First-principles data

1. orthorhombic Sr₂Ge, element: Ge: r2SCAN, with a core hole average Ge 3d5/2 binding energy (core-hole method) 27.59 eV, ΔEB of Ge 3d5/2 (max − min over sites) 0.00 eV